Simulation summary

AlH(CH3)2(ads) on (Al,Sc)-terminated Al3Sc(111) with Cl preadsorbed at 8.6 nm⁻², A = 1.16 nm²; r2SCAN+rVV10//rev-vdW-DF2 (remark: the same calculation in rev-vdW-DF2 missed its lab check on clean surfaces); adsorption energy, with more negative values meaning stronger binding: -1.42 eV
adsorbed TiBr4 on the Al-terminated (110) surface of Al3Ti at a preadsorbed Al coverage of 17.1 atoms nm⁻², A = 1.4 nm²; r2SCAN+rVV10//rev-vdW-DF2 (remark: the same calculation in rev-vdW-DF2 missed its lab check on clean surfaces); adsorption energy, with more negative values meaning stronger binding: -0.67 eV
MoOCl4 adsorbed on Mo(321) precovered with 7.2 CH3 per nm², 1.11 nm² cell; r2SCAN+rVV10//rev-vdW-DF2 (remark: the same calculation in rev-vdW-DF2 missed its lab check on clean surfaces; the layer rearranges into a higher form than its reference, and a lower one may exist; the search may have missed a lower arrangement of the layer); adsorption energy, with more negative values meaning stronger binding: -3.81 eV
CH3 adsorbed on Al/Ni-terminated NiAl(110) precovered with 3.2 PF3 per nm², 0.94 nm² cell; RPBE//rev-vdW-DF2 (remark: the same calculation in rev-vdW-DF2 missed its lab check on clean surfaces); adsorption energy, with more negative values meaning stronger binding: -1.11 eV; change in adsorbate binding energy from the clean surface (positive = weakened, negative = strengthened): 0.01 eV